{"compound": "Zr₃Co₂PdAl₃", "space_group": "P31m, no. 157", "system": "neutral Al monovacancy (V(Al)), 27-atom supercell, elemental reference states", "method": "r2SCAN", "E_form [eV]": 2.5}
{"compound": "Au3GaAl2", "space_group": "P21/m", "system": "neutral Ga-on-Al antisite (8-fold site), 24-atom cell, from the pure elements", "method": "r2SCAN", "E_form [eV]": 0.4}
{"compound": "La₄Cu₃Bi₈", "space_group": "P4̄m2, no. 115", "system": "neutral Cu monovacancy (V(Cu)) (site 2 of 3), 30-atom supercell, elemental reference states", "method": "PBEsol", "E_form [eV]": 0.0}
{"compound": "Ir₂RhGa₆", "space_group": "P3̄m1, no. 164", "system": "neutral Ga antisite on the Rh site (Ga(Rh)), 36-atom supercell, elemental reference states", "method": "r2SCAN", "remark": "doubtful", "E_form [eV]": 1.5}
{"compound": "FeVO₄", "space_group": "Imma, no. 74", "system": "neutral vanadium monovacancy (v(V)), 24-atom supercell, elemental reference states", "method": "HSE06", "remark": "doubtful: it includes the strain energy of another functional's geometry", "E_form [eV]": 15.4}
{"compound": "NaAg3HfS4", "space_group": "P-43m", "system": "neutral Ag vacancy, 36-atom cell, from the pure elements", "method": "r2SCAN", "E_form [eV]": 1.2}
{"compound": "In₄As₃Sb", "space_group": "P4̄m2, no. 115", "system": "neutral Sb monovacancy (V(Sb)), 32-atom supercell, elemental reference states", "method": "MS-PBEl", "remark": "doubtful: it includes the strain energy of another functional's geometry", "E_form [eV]": 2.0}
{"compound": "MgAuCu2", "space_group": "P4/mmm", "system": "neutral N interstitial, 32-atom cell, from the pure elements", "method": "HSE06", "remark": "doubtful: it includes the strain energy of another functional's geometry", "E_form [eV]": 1.3}
{"compound": "In₃PAs₂", "space_group": "P6₃mc, no. 186", "system": "neutral interstitial F atom (Fᵢ), 36-atom supercell, elemental reference states", "method": "LDA", "remark": "doubtful: it includes the strain energy of another functional's geometry", "E_form [eV]": -2.8}
{"compound": "Ga₄TeS₃", "space_group": "P3m1, no. 156", "system": "neutral Te antisite on the Ga site (Te(Ga)) (site 4 of 4), 32-atom supercell, elemental reference states", "method": "BEEF-vdW", "remark": "doubtful: it includes the strain energy of another functional's geometry", "E_form [eV]": 3.7}
{"compound": "CaMgTaN₃", "space_group": "P2₁/m, no. 11", "system": "neutral N monovacancy (V(N)) (next to 3 Ca and 3 Ta), 24-atom supercell, elemental reference states", "method": "SevenNet-0 (machine-learned potential)", "E_form [eV]": 3.6}
{"compound": "Ba₃Zn₄Si₄", "space_group": "Immm, no. 71", "system": "neutral Si antisite on the Zn site (Si(Zn)) (4-fold site), 33-atom supercell, elemental reference states", "method": "PET-OMAD-S (machine-learned potential)", "E_form [eV]": 0.3}